| formula | symmetry | case | method | remark | site spin magnetisation (Voronoi-cell integration) [electrons] |
|---|---|---|---|---|---|
| 4H-SiC | - | C(Si)–C(Si), 4H polytype, charge +1, spin 1/2, on the quasi-cubic site of Si and the quasi-cubic site of Si, about C1 symmetry, nucleus: C with 4 C at 1.56 to 1.67 Å, part of the defect, 1.56 Å from the atom with the most spin | r2SCAN on HSE06 geometries | - | -0.012 |
| monoclinic ZrO2 | P2_1/c, no. 14 | point defect Os(Zr), charge -3, spin 1/2, about C1 symmetry, nucleus: Os with 4 O at 1.97 to 2.09 Å and 1 Zr at 2.64 Å, part of the defect and with the most spin | DD-PBE0 on HSE06 geometries | this charge is never the stable one | 0.898 |
| m-HfO2 | - | Nb(Hf)–Mg(Hf), charge -2, spin 1/2, about C1 symmetry, nucleus: Nb with 7 O at 1.92 to 2.31 Å, part of the defect and with the most spin | DD-PBE0 on HSE06 geometries | - | 0.768 |
| diamond cubic Si | Fd-3m | Sn on Si's site next to interstitial Cr, charge +1, spin 5/2, about C2v symmetry, nucleus: Si with 4 Si at 2.33 to 2.42 Å and 1 Cr at 2.48 Å, 2.48 Å from the atom with the most spin, mean of 2 alike | r2SCAN on HSE06 geometries | - | 0.107 |
| HfZrO4 | Pc | Cr on Hf's site, polar orthorhombic phase, Hf and Zr in alternate (001) planes, charge -1, spin 3/2, about C1 symmetry, nucleus: Cr with 6 O at 1.94 to 2.21 Å, part of the defect and with the most spin | PBEsol on HSE06 geometries | - | 2.807 |
| α-Ge | - | C(Ge)–Bi(Ge), at the measured lattice, charge 0, spin 1/2, about C3v symmetry, nucleus: Ge with 4 Ge at 2.44 to 2.46 Å, 3.65 Å from the atom with the most spin, mean of 3 alike | DD-PBE0 on HSE06 geometries | - | 0.013 |
| zinc-blende GaAs | F-43m, no. 216 | H(i)–As(Ga), charge 0, spin 1/2, about C3v symmetry, nucleus: As with 3 Ga at 2.43 Å, 4.06 Å from the atom with the most spin | r2SCAN on HSE06 geometries | this charge is never the stable one | 0.076 |
| α-quartz SiO2 | - | Li(i)–Zr(Si), charge 0, spin 1/2, about C2 symmetry, nucleus: Zr with 4 O at 1.95 to 2.08 Å, part of the defect and with the most spin | PBEsol on HSE06 geometries | - | 0.590 |
| α-Al2O3 | R-3c | Hf on Al's site next to La on Al's site, charge +2, spin 1/2, about C1 symmetry, nucleus: Hf with 6 O at 1.99 to 2.08 Å, part of the defect, 5.39 Å from the atom with the most spin | DD-PBE0 on HSE06 geometries | - | 0.000 |
| rutile SnO2 | P42/mnm | Cr on Sn's site, charge +1, spin 1/2, about D2h symmetry, nucleus: Sn with 6 O at 2.05 to 2.14 Å, 3.72 Å from the atom with the most spin, mean of 4 alike | r2SCAN on HSE06 geometries | the ground state is unsure | 0.002 |
| zinc-blende GaP | F-43m, no. 216 | V(Ga)–Te(P), charge +1, spin 3/2, about C3v symmetry, nucleus: Te with 3 Ga at 2.68 Å, part of the defect, 3.52 Å from the atom with the most spin | DD-PBE0 on HSE06 geometries | the ground state is unsure | 0.165 |
| hexagonal La2O3 | - | Y(La)–Sr(La), charge 0, spin 1/2, about C1 symmetry, nucleus: La with 7 O at 2.32 to 2.85 Å, 2.85 Å from the atom with the most spin | DD-PBE0 on HSE06 geometries | a lower, rearranged state exists | 0.005 |
| zinc-blende SiGe | - | point defect Zn(Si), an ordered alloy, charge 0, spin 1, about C3v symmetry, nucleus: Si with 4 Ge at 2.39 to 2.41 Å, 4.68 Å from the atom with the most spin, mean of 3 alike | PBEsol on HSE06 geometries | probably depends on the cell's size | 0.016 |
| zinc-blende InP | - | point defect Mn(In), charge -1, spin 5/2, about Td symmetry, nucleus: In with 4 P at 2.55 to 2.56 Å, 7.22 Å from the atom with the most spin, mean of 12 alike | HSE | - | 0.000 |
| zircon-type HfSiO4 | - | N(O)–N(O), charge +1, spin 1/2, about C1 symmetry, nucleus: Hf with 6 O at 2.04 to 2.40 Å and 2 N at 2.14 to 2.25 Å, 2.14 Å from the atom with the most spin | r2SCAN on HSE06 geometries | a lower, rearranged state exists | 0.006 |
| wurtzite AlN | P6_3mc, no. 186 | Ti(Al)–C(N), charge +1, spin 1/2, about C3v symmetry, nucleus: Al with 4 N at 1.89 to 1.90 Å, 4.32 Å from the atom with the most spin, mean of 6 alike | r2SCAN on HSE06 geometries | - | 0.002 |